Computed values

According to vdW-DF-cx, V3Mo2 (#166) has a DOS near EF (about ±0.2 eV) of 0.841 states/eV per atom. At the WC level, YAgO3 (#167) shows a DOS near EF (about ±0.2 eV) of 0.198 states/eV per atom.